First-principles data

## amorphous InGaZnO4 (cooled at 3 K/ps), O atom (bonded to 2 In and 1 Ga at 1.91 to 2.18 Å), defect-free, quenched sample 7
LAK on r2SCAN geometries results
remark: such values missed their lab check; a learned potential made the glass; the sign means little, as η is near 1
quadrupole coupling C_Q of ¹⁷O: -3.75 MHz